DFT results

HSE06 (partly with r²SCAN force constants) + T-matrix and Boltzmann transport gives tungsten on a lattice site in C (space group Fd-3m, no. 227) (q = -1, S = 1/2, n_def = 1 × 10²⁰ cm⁻³, no scattering by free electrons or holes) (remark: the same calculation in r2SCAN missed its lab check on dopants that give free carriers; leaves out scattering by the defect's spin or reorientation; rough, as its electronic state depends on the k-points; the force constants are rough) a mean phonon-defect scattering rate at 4 THz (mass perturbation only) of 24 ns⁻¹, a mean phonon-defect scattering rate at 6 THz (mass perturbation only) of 1300 ns⁻¹, a mean phonon-defect scattering rate at 8 THz (mass perturbation only) of 270 ns⁻¹, a mean phonon-defect scattering rate at 12 THz (mass perturbation only) of 78 ns⁻¹, a mean phonon-defect scattering rate at 16 THz (mass perturbation only) of 55 ns⁻¹ and a mean phonon-defect scattering rate at 24 THz (mass perturbation only) of 75 ns⁻¹. r²SCAN + T-matrix and Boltzmann transport gives phosphorus incorporated on the zinc sublattice in SeZn (N_defect = 1e20 cm^-3, charge state +1, free-carrier scattering omitted) (remark: this method missed its lab check on dopants that give free carriers) a mean phonon-defect scattering rate at 0.5 THz (mass perturbation only) of 0.0049 ns⁻¹, a mean phonon-defect scattering rate at 1 THz (mass perturbation only) of 0.10 ns⁻¹, a mean phonon-defect scattering rate at 1.5 THz (mass perturbation only) of 0.79 ns⁻¹, a mean phonon-defect scattering rate at 2 THz (mass perturbation only) of 5.4 ns⁻¹ and a mean phonon-defect scattering rate at 3 THz (mass perturbation only) of 34 ns⁻¹. HSE06 (partly with r²SCAN force constants) + T-matrix and Boltzmann transport predicts that gold incorporated on the gallium sublattice in β-Ga2O3 (space group C2/m, no. 12) (neutral defects on octahedrally coordinated Ga sites at 1×10²⁰ cm⁻³) (remark: the same calculation in r2SCAN missed its lab check; the longest shear waves are probably too slow) has a mean phonon-defect scattering rate at 1 THz (mass perturbation only) of 0.32 ns⁻¹. HSE06 (partly with r²SCAN force constants) + T-matrix and Boltzmann transport gives Pd on Si's site in 4H-SiC (space group P63mc) (4H polytype, hexagonal (h) Si site, charge +2, no free-carrier scattering, 1e20 defects/cm³) (remark: the same calculation in r2SCAN missed its lab check on dopants that give free carriers; from a small supercell, whose images affect the defect strongly) a mean phonon-defect scattering rate at 2 THz (mass perturbation only) of 0.70 ns⁻¹, a mean phonon-defect scattering rate at 3 THz (mass perturbation only) of 5.1 ns⁻¹, a mean phonon-defect scattering rate at 4 THz (mass perturbation only) of 31 ns⁻¹, a mean phonon-defect scattering rate at 6 THz (mass perturbation only) of 360 ns⁻¹, a mean phonon-defect scattering rate at 8 THz (mass perturbation only) of 86 ns⁻¹ and a mean phonon-defect scattering rate at 12 THz (mass perturbation only) of 64 ns⁻¹. PBEsol (partly with r²SCAN force constants) + T-matrix and Boltzmann transport predicts that boron incorporated on the indium sublattice in bixbyite In2O3 (B displaced from the C2 In site on relaxation, q = +2, without phonon-carrier scattering, 1×10²⁰ defects/cm³) (remark: the same calculation in r2SCAN missed its lab check on dopants that give free carriers) has a mean phonon-defect scattering rate at 0.5 THz (mass perturbation only) of 0.014 ns⁻¹, a mean phonon-defect scattering rate at 1 THz (mass perturbation only) of 0.20 ns⁻¹, a mean phonon-defect scattering rate at 1.5 THz (mass perturbation only) of 0.92 ns⁻¹, a mean phonon-defect scattering rate at 2 THz (mass perturbation only) of 2.7 ns⁻¹, a mean phonon-defect scattering rate at 3 THz (mass perturbation only) of 11 ns⁻¹ and a mean phonon-defect scattering rate at 4 THz (mass perturbation only) of 34 ns⁻¹. PBEsol (partly with r²SCAN force constants) + T-matrix and Boltzmann transport predicts that chromium incorporated on the indium sublattice in GaInO4Zn (space group R3m, no. 160) (ordered configuration, charge state 0, spin S = 3/2, n_def = 1 × 10²⁰ cm⁻³) (remark: the same calculation in r2SCAN missed its lab check; leaves out scattering by the defect's spin or reorientation; the real, disordered material conducts heat much less well) has a mean phonon-defect scattering rate at 3 THz (mass perturbation only) of 11 ns⁻¹. r²SCAN + T-matrix and Boltzmann transport gives phosphorus incorporated on the aluminum sublattice in AlSb (q = +1, S = 1/2, n_def = 1 × 10²⁰ cm⁻³, no scattering by free electrons or holes) (remark: this method missed its lab check on dopants that give free carriers; leaves out scattering by the defect's spin or reorientation) a mean phonon-defect scattering rate at 0.5 THz (mass perturbation only) of 7.3e-05 ns⁻¹, a mean phonon-defect scattering rate at 1 THz (mass perturbation only) of 0.0015 ns⁻¹, a mean phonon-defect scattering rate at 1.5 THz (mass perturbation only) of 0.016 ns⁻¹, a mean phonon-defect scattering rate at 2 THz (mass perturbation only) of 0.084 ns⁻¹ and a mean phonon-defect scattering rate at 3 THz (mass perturbation only) of 0.090 ns⁻¹. PBEsol (partly with r²SCAN force constants) + T-matrix and Boltzmann transport predicts that gold incorporated on the zinc sublattice in OZn (charge state +1, off-center Au, free-carrier scattering neglected, defect concentration 1×10²⁰ cm⁻³) (remark: the same calculation in r2SCAN missed its lab check on dopants that give free carriers; sensitive to a small gap between the defect's levels) has a mean phonon-defect scattering rate at 1.5 THz (mass perturbation only) of 12 ns⁻¹, a mean phonon-defect scattering rate at 2 THz (mass perturbation only) of 97 ns⁻¹, a mean phonon-defect scattering rate at 3 THz (mass perturbation only) of 28 ns⁻¹ and a mean phonon-defect scattering rate at 4 THz (mass perturbation only) of 23 ns⁻¹. PBEsol (partly with r²SCAN force constants) + T-matrix and Boltzmann transport gives lanthanum incorporated on the indium sublattice in InN (neutral, defect concentration 1 × 10²⁰ cm⁻³) (remark: the same calculation in r2SCAN missed its lab check; the host's gap nearly or wholly closes in this functional) a mean phonon-defect scattering rate at 0.5 THz (mass perturbation only) of 0.00097 ns⁻¹, a mean phonon-defect scattering rate at 1 THz (mass perturbation only) of 0.017 ns⁻¹, a mean phonon-defect scattering rate at 1.5 THz (mass perturbation only) of 0.10 ns⁻¹, a mean phonon-defect scattering rate at 2 THz (mass perturbation only) of 0.48 ns⁻¹, a mean phonon-defect scattering rate at 3 THz (mass perturbation only) of 3.4 ns⁻¹ and a mean phonon-defect scattering rate at 4 THz (mass perturbation only) of 3.1 ns⁻¹. PBEsol (partly with r²SCAN force constants) + T-matrix and Boltzmann transport predicts that V on Si's site in β-Si3N4 (space group P63/m) (charge +1, no free-carrier scattering, 1e20 defects/cm³) (remark: the same calculation in r2SCAN missed its lab check on dopants that give free carriers; this method makes the pure crystal's conductivity far too high) has a mean phonon-defect scattering rate at 2 THz (mass perturbation only) of 0.11 ns⁻¹, a mean phonon-defect scattering rate at 3 THz (mass perturbation only) of 0.76 ns⁻¹, a mean phonon-defect scattering rate at 4 THz (mass perturbation only) of 2.1 ns⁻¹, a mean phonon-defect scattering rate at 6 THz (mass perturbation only) of 20 ns⁻¹, a mean phonon-defect scattering rate at 8 THz (mass perturbation only) of 29 ns⁻¹ and a mean phonon-defect scattering rate at 12 THz (mass perturbation only) of 27 ns⁻¹.